(0 1 0) K1 O1 Tl1 surface in No. 12, slab thickness = 3.6 Å by DFT-HSE06 => electron affinity 2.1 eV
(0 1 0) Bi2 Ge2 Se5 surface in No. 8, slab thickness = 5.7 Å by DFT-HSE06 => electron affinity 3.3 eV
(0001) Ge1 Ni1 O3 surface in No. 148, slab thickness = 13.6 Å by N12 => electron affinity 4.5 eV
(11-20) Br6 Sn1 Zr1 surface in No. 148, slab thickness = 13.6 Å by rMS-RPBEl (remark: doubtful: the cells may differ in a second way, such as a distortion that only some of them made, so their differences needn't come from the stated change) => electron affinity 4.2 eV
TlSe-type InGaSe2 in I4/mcm, (100) surface, 4.0 Å film by v2-sregTM => electron affinity 5.3 eV
(1 0 0) Cd1 Mg2 Se5 Zn2 surface in No. 44, slab thickness = 4.1 Å by HISS => electron affinity 3.1 eV
(0 0 1) F3 Nb2 O2 surface in No. 15, slab thickness = 10.7 Å by DFT-PBEsol => electron affinity 3.9 eV
CoC4N2H4Cl2 in No. 65, free-standing 2D crystal, 2L by r2SCAN+rVV10 => electron affinity 4.4 eV